{"formula": "BeAl2Se4", "sg": "P-42m", "xc": "DD-r2SCANH with spin-orbit coupling", "DD-r²SCANH E_g(min. direct) − E_g(fundamental) [eV]": 0.00}
{"formula": "IrBO3", "sg": "P63/m", "xc": "HSE", "computed E_g [eV]": 2.97}
{"formula": "Fe2MoO6", "sg": "Pbcn", "xc": "r2SCAN+U", "modulus of elasticity in shear [GPa]": 58, "E-modulus [GPa]": 159}
{"formula": "Li2Cu3Al", "sg": "P63/mmc", "xc": "r²SCAN", "computed E_g [eV]": 0.00}
{"formula": "MgHf3S6", "sg": "C2/m", "case": "wavelength: 633, thickness: 10", "xc": "r2SCAN+rVV10, from the optical spectrum", "ħω_p (Drude) [eV]": 3.91}
{"formula": "Cs2TeSe2(001) slab", "sg": "Cmc21", "xc": "r2SCAN+rVV10", "surface energy γ [J/m^2]": 0.26}
{"formula": "Sn2GeTe3", "sg": "P3m1", "case": "temperature: 300", "xc": "r²SCAN", "r2SCAN Boltzmann-transport lattice thermal conductivity κ_l along the best-conducting direction at room temperature [W/m·K]": 1.29, "κ_L (avg., isotopically pure, 300 K, r2SCAN-BTE) [W/m·K]": 1.14, "relative weight of four-phonon processes in the scattering of heat-conducting phonons at room temperature (r2SCAN Boltzmann transport) [%]": 16.7, "r2SCAN BTE mean free path Λ_50 at 50% thermal conductivity accumulation at room temperature [nm]": 5.5, "a-axis lattice thermal conductivity at room temperature (r2SCAN, phonon BTE) [W/m·K]": 1.29, "b-axis κ_l at room temperature obtained by solving the BTE with the r²SCAN functional [W/m·K]": 1.29}
{"formula": "In4SbTe3", "sg": "Pm-3m", "xc": "r2SCAN+rVV10", "bulk modulus [GPa]": 53}
{"formula": "1T-SnSe2", "xc": "HSE", "computed direct band gap [eV]": 1.85, "expt.": "smallest direct gap = 1.62 eV (CdI2 type, single crystal, 300 K, forbidden direct transitions, optical absorption edge)"}
{"formula": "YMoO3", "sg": "Pnma", "xc": "r2SCAN+U", "bulk modulus [GPa]": 186}
{"formula": "SrIn2Se2S2", "sg": "F222", "xc": "DD-r2SCANH with spin-orbit coupling", "computed E_g [eV]": 3.42}
{"formula": "AgFeS2", "sg": "I-42d", "case": "temperature: 300", "xc": "HSE", "4ph share of the total scattering rate of heat-carrying phonons at room temperature (HSE06 phonon BTE) [%]": 31.0, "Λ_50 at room temperature (phonon BTE, HSE06) [nm]": 83.6}
{"formula": "Hf4Al4C5", "sg": "P-6m2", "xc": "r²SCAN", "D_calc [g/cc]": 8.53, "E_hull (compound itself excluded from the hull) [meV per atom]": 64, "cohesive energy [eV/atom]": 6.66, "electronic density of states at the Fermi level N(E_F) [per eV per atom]": 0.17}
{"formula": "Na2NiHfO4", "sg": "C2/c", "xc": "r2SCAN+U", "modulus of elasticity in shear [GPa]": 73, "E-modulus [GPa]": 180}
{"formula": "GeSi2S6", "sg": "Fdd2", "xc": "r2SCAN+rVV10", "average volume per atom [A^3/atom]": 24.0}
{"formula": "SrPd2Au4", "sg": "I4/mmm", "xc": "r²SCAN", "D_calc [g/cc]": 13.47, "E_hull (compound itself excluded from the hull) [meV per atom]": 21, "cohesive energy [eV/atom]": 3.84, "electronic density of states at the Fermi level N(E_F) [per eV per atom]": 0.33}